Computed values

HSE06 predicts that orthorhombic Ag2ZnGeS2Se2 (Fmm2, #42) has a mean electron effective mass of 0.15 electron masses.